Calculated properties

[rev-vdW-DF2] Hf(CH3)Cp2 adsorbed on Hf/N-terminated HfN(100): net adsorbate charge (Bader partitioning of the electron density) = -0.30 e, ΔΦ upon adsorption (1 adsorbate per 1.54 nm²) = -0.28 eV, highest harmonic vibrational frequency of the adsorbate = 3173 cm-1
[r2SCAN on r2SCAN+rVV10 geometries] bare Ge(100) in the p(2×2) buckled-dimer reconstruction, intact adsorbed H2S, surface coverage 0.78 nm⁻²: ΔE_vac relative to the adsorbate-free surface = -0.36 eV
[optB88-vdW//rev-vdW-DF2] N(CH3)2 on Al/Rh-terminated RhAl(110) with 15.8 preadsorbed Al atoms/nm², slab area 1.01 × 10⁻¹⁴ cm² per cell (remark: the same calculation in rev-vdW-DF2 missed its lab check on clean surfaces; the surface itself rearranges): formation energy E_f with respect to gaseous CH4, NH3 and H2 = 0.58 eV, weakening of adsorption relative to the clean surface (positive if weaker) = -0.70 eV
[DD-r2SCAN] bixbyite indium sesquioxide, N on the O site, total spin moment of 2 μB in the +3 charge state and 1 μB in the +2 charge state (remark: the host also self-traps holes; such barriers missed their lab check, and real ones can be far lower): hole capture barrier Eb (classical, CCD, initial charge state q = +2) = 0.04 eV, nonradiative hole capture barrier in the Marcus approximation, charge state +2 before capture = 0.02 eV
[HSE06 on r2SCAN geometries] amorphous In-Ga-O with In:Ga = 2:1, O atom (bonded to 3 In and 1 Ga at 1.94 to 2.31 Å), defect-free quenched configuration #8 (remark: such values missed their lab check; a learned potential made the glass): electric quadrupole coupling constant C_Q of the O-17 nucleus = 2.85 MHz
[DFT-HSE06] polar Pca2₁ ZrO2 with anion-site C at 1.56% and charge-compensating O vacancies at 1.56% of the O sites, variable-cell relaxation to zero stress, Zr32CO62 supercell (remark: not checked against measurements): unit-cell parameter a = 5.246 Å, lattice constant b = 5.077 Å, cell length c = 5.102 Å
[HSE06 on r2SCAN geometries] amorphous In-Ga-O with In:Ga = 3:1, O atom (bonded to 2 In and 2 Ga at 1.87 to 2.45 Å), defect-free quenched configuration #6 (remark: such values missed their lab check; a learned potential made the glass): electric quadrupole coupling constant C_Q of the O-17 nucleus = 2.97 MHz
[LAK on r2SCAN geometries] AlAs (F-43m) with Ge on 3.12% of the As sites (6.8×10²⁰ cm⁻³), periodic array of neutral dopants, at the undoped r2SCAN lattice, no spin-orbit coupling (remark: the same calculation in HSE06 missed its lab check): hole optical mass from rigid-band filling of the pure host to the same carrier concentration = 0.568 mₑ, unscreened plasmon energy of the undoped host at matched hole density in the rigid-band approximation (RBA) = 1.29 eV
[DD-r2SCAN] 4H-SiC (space group P63mc), Sc on Si's site next to a vacancy of C, on the hexagonal site of C and the quasi-cubic site of Si, net spin 0 μB at charge +1 and 1 μB at charge 0: (+1/0) charge transition level above the VBM = 1.63 eV, (+1/0) charge transition level below the CBM = 1.87 eV
[r2SCAN+rVV10] α-cristobalite SiO2(101) slab bearing 4.9 single silanols (≡Si-OH) per square nanometer of surface, band of the antisymmetric Si-O stretch of O bonded to two Si and Y (one mode per cell) at the reacting site before the step Y-O-H* + HfCl4 → Y-O-HfCl3* + HCl (earlier: YCp3 binds at O-H and loses Cp as CpH, then H2O replaces the grafted group's Cp with OH, releasing CpH (twice)), computational cell 1.6 nm² in area (remark: one OH had gained or lost an atom beforehand, which the equation doesn't show; noisy force constants): bond-projected interatomic force constant in Cartesian coordinates = 22.5 eV/Å², contribution of the assigned motion to the band = 66 %
[DD-PBE0 on HSE06 geometries] ferroelectric orthorhombic hafnium dioxide, Zr on the Hf site adjacent to Y on the Hf site, charge 0, spin 1/2, about C1 symmetry, nucleus: Y with 7 O at 2.15 to 2.43 Å, part of the defect, 4.67 Å from the atom with the most spin (remark: the electron may be partly the host's own): spin density integrated over the atom's Voronoi cell = 0.004 electrons
[BEEF-vdW on rev-vdW-DF2 geometries] bare rutile SnO2(110), ordered monolayer of the alcohol C8H18O (R-OH → RO* + H*, R = octyl, H* on a surface anion) (remark: not checked against measurements; sensitive to the slab's thickness; a small difference, which magnifies errors; at one density or more, protons moved, so the layer isn't quite the equation's product): differential reaction energy per molecule from 3.11 to 4.66 molecules/nm² (negative = favorable) = -0.4 eV
[DFT-r2SCAN] TiN(111), with a full layer of F in the places of the next N, recoil ejection of N from the surface, 0.93 nm² slab at 0 K, N launched along the outward normal from 2.45 Å below the top atom, 6 bonds to substrate Ti (remark: not checked against measurements): energy to remove a neutral N atom to infinity without relaxation = 8.38 eV
[PBEsol ΔSCF on r2SCAN+rVV10 geometries] Si(100)-(2×1), with one F on each dimer atom, surface F atom (bonded to Si, and to Zr of the adsorbate; 0.1 Å above the adsorbate-free surface's top heavy atom) beside intact adsorbed Zr(NMe2)4, coverage 0.85 per nm² (remark: its lab check passed, but had no case like this; at best metastable, as a reacted form is lower): EB(F 1s) (adsorbate-free surface E_vac = 0, calibrated to one experimental line) = 690.49 eV
[LDA on r2SCAN+rVV10 geometries] free-standing (0001) film of hexagonal La2O3, space group P-3m1, 6 cation layers thick, indexed on a 3.9 × 3.9 × 6.1 Å cell, 2×2 cell, bare, doped with 1 Si for La and 1 N for O per 53 Å² cell, dopants in the middle layers (remark: not checked against measurements): solution energy (taking up α-cristobalite and NH3 and giving off hexagonal La2O3 and H2O) = 3.444 eV per Si, absolute change on doping in the vacuum-level difference between the two faces = 0.27 eV
[r2SCAN+rVV10] amorphous Na2Si2O5, one triplet O2 molecule, at one cell's bottleneck, in a ring of 3 Na, 3 Si and 6 O atoms, centred 1.8 Å from the nearest atom of the undisturbed glass, closest contact O to Na 2.35 Å (remark: not checked against measurements; a learned potential made the glass; bonds of the glass change; the search can miss sites where the gas takes an electron or reacts; one of the path's saddles is unconfirmed, so the barrier may be too low): permeation barrier (highest point on the lowest-barrier path through the glass, relative to the free gas) = 0.71 eV, diffusion barrier (highest point on the lowest-barrier path through the glass, relative to the lowest-energy site) = 0.86 eV, change in the permeation barrier due to zero-point motion = 0.04 eV
[DFT-r2SCAN] α-gallium(III) nitride, Ga vacancy adjacent to O on the N site, total spin moment of 1 μB in the +1 charge state and 2 μB in the 0 charge state (remark: the spin is unsure; may be a broken-symmetry spin state; this method missed its lab check): (+1/0) charge transition level above the VBM = 0.24 eV, (+1/0) charge transition level below the CBM = 2.13 eV
[r2SCAN ΔSCF] orthorhombic Hf0.5Zr0.5O2 between W(001) electrodes, W atom (bonded to 8 W at 2.51 to 3.32 Å and 2 Hf at 3.04 to 3.53 Å; 2.0 Å from the defect's centre; in the electrode's outer plane that the polarization points towards) at an O vacancy (2.0 Å into the orthorhombic Hf0.5Zr0.5O2 from the electrode's outer plane that the polarization points towards) in a stack (remark: atoms' shifts narrowly missed their lab check; one small model of the interface): W 4f7/2 BE (vs. EF, calibrated to one measured line) = 30.66 eV, W 4f binding energy shift with respect to the average peak position within the electrode without the defect = -0.30 eV
[CCSD(T)//ωB97X-D3(BJ)] homogeneous gas-phase protolytic reaction between WBr3I2 and HI producing WBr2I3 and HBr (remark: the same calculation in ωB97M-V missed its lab check on transition metals' reaction enthalpies; strong spin-orbit coupling is left out): molar reaction enthalpy ΔrH at T = 298 K = 1.5 kJ/mol
[harmonic transition-state theory on RPBE//rev-vdW-DF2] dissociation of adsorbed Pt(CH2CHCH2) into adsorbed Pt(CH2CCH2) and H on Pt(111): decadic logarithm of the forward rate coefficient in s⁻¹ at 200 °C = 0.4, decadic logarithm of the forward rate coefficient in s⁻¹ at 300 °C = 2.6, decadic logarithm of the forward rate coefficient in s⁻¹ at 400 °C = 4.1, log10 of the site-normalized backward rate constant in s⁻¹ at unit coverages, 300 °C = 5.8
[r2SCAN+rVV10//rev-vdW-DF2] elementary step MoOBr* → MoBr* + O* on the Si-terminated (110) surface of Mo3Si at a preadsorbed Si coverage of 17.7 nm⁻², slab area 1.35 × 10⁻¹⁴ cm² per cell (remark: the same calculation in rev-vdW-DF2 missed its lab check on clean surfaces' barriers; the surface itself rearranges; an adsorbed state may be short-lived; the saddle has no imaginary mode on a rigid slab; the search may have missed a lower arrangement of the layer): reverse barrier height, Eb,rev, from products at infinite separation on the surface = 1.55 eV
[RPBE//rev-vdW-DF2] surface reaction CH3OH_ads → CH2OH_ads + H_ads on Ru(0001) with 11.8 × 10¹⁴ cm⁻² of preadsorbed O, slab area 1.02 × 10⁻¹⁴ cm² per cell (remark: not checked against measurements): ΔrE for separately adsorbed species = 0.78 eV
[HSE06 on r2SCAN geometries] amorphous In-Ga-O with In:Ga = 1:2, O atom (bonded to 1 In and 2 Ga at 1.85 to 2.15 Å), defect-free quenched configuration #5 (remark: such values missed their lab check; a learned potential made the glass): electric quadrupole coupling constant C_Q of the O-17 nucleus = 5.79 MHz
[HISS] an O vacancy near the interface of amorphous Al2O3 on β-Ga2O3(-201), 5.0 Å into the amorphous Al2O3 from interface 1 (remark: one site in one model; a metastable level in HSE06; the same calculation in HSE06 missed its lab check): (+1/0) trap energy level above the β-Ga2O3 valence band (ET − EV) = 4.82 eV
[DFT-HSE06] zinc-blende indium(III) phosphide, S on the P site adjacent to a P-on-In antisite defect, most favourable atomic arrangement for each defect charge: relaxation volume (charge state +1, electron reservoir at the VBM) = -6.0 Å3, trace of the relaxation volume tensor for q = +1, EF at the CBM = 8.2 Å3, dE_f/dε_∥ ((001) biaxial strain, tension positive, charge state +1, EF = E_VBM) = 24 meV/%, strain sensitivity of the defect formation energy under [110] uniaxial tensile stress, signed minimum over orientations (q = +1, Fermi level at VBM) = -47 meV/%, maximum strain derivative of the defect formation energy over orientations, uniaxial tension along [110], charge state +1, Fermi level at the VBM = 71 meV/%
[harmonic transition-state theory on rev-vdW-DF2] dissociation of adsorbed CNH into adsorbed CN and H on the Si/Ti-terminated Ti5Si3(0001) surface (remark: this method missed its lab check on barriers; the program warned about an electronic state): log10 of the site-normalized backward rate constant in s⁻¹ at unit coverages, 300 °C = 4.6
[PBEsol on r2SCAN geometries] cubic scandium trialuminide (Al3Sc) (space group Pm-3m), Sb on the Sc site (remark: not checked against measurements): dissolution energy of Sb with elemental bulk Sb and Sc as reference states = 4.01 eV
[DFT-r2SCAN] amorphous Ga-Zn oxide (Ga:Zn = 2:1), O atom (bonded to 2 Ga and 1 Zn; 3.64 Å from the defect) at an O vacancy holding two H (charge +2; as one H on metal and a hydroxyl; the missing O was bonded to 2 Ga and 1 Zn; nearest metals Ga at 1.7 Å, Zn at 2.0 Å, Ga at 2.5 Å, Zn at 2.9 Å and Ga at 3.1 Å) (remark: such values missed their lab check; a learned potential made the glass; includes a lasting rearrangement of the glass): electric quadrupole coupling constant C_Q of the O-17 nucleus = 5.61 MHz, quadrupolar asymmetry parameter ηQ = 0.32
[HSE06-D3(BJ)//r2SCAN+rVV10] adsorbate-free Cr2O3(01-12), reaction Cr* + MoF6(g) → [1 Mo in Cr's place, with 3 F adsorbed]* + CrF3(g) at a top Cr atom (originally bonded to 5 O), periodic surface cell, 1.32 nm² in area (remark: not checked against measurements): conversion reaction energy = -0.99 eV
[HISS] H interstitial near the SiO2/Si(001) interface (model 2), interface 1, 1.4 Å on the Si side, 2 Si coordination for charge +1, 1 Si coordination for charge -1, EF = EV of Si, μ referenced to H2 molecules (remark: one site in one model; includes a wider rearrangement of the stack; not checked against measurements): ΔHf (q = 0) = 0.57 eV, ΔHf (q = -1) = 1.81 eV
[rev-vdW-DF2] Pd substituting for one Co atom at a depth of 2.1 Å in Al/Co-terminated CoAl(110): z(Pd) − z(top atoms of clean surface) = -2.10 Å, Pd off-centering distance = 0.04 Å, shortest d(Pd–Al) = 2.52 Å, shortest d(Pd–Co) = 2.78 Å, Pd Bader charge = -1.84 e, greatest distance moved by a host atom = 0.16 Å
[DFT-r2SCAN] cubic iridium (Ir) (space group Fm-3m), cleavage fracture on a (111) plane decorated with Mg_Ir substitutional defects, Mg at the cleaved surface after relaxation, Mg areal density 3.91 nm⁻², i.e. 1 per 4 in-plane primitive cells, uncharged cell, interlayer spacing 2.22 Å at the cut: Bader charge on Mg = 1.56 e, shortest magnesium-iridium distance = 2.759 Å, vertical position of Mg with respect to the outermost host atom (positive outward) = 0.47 Å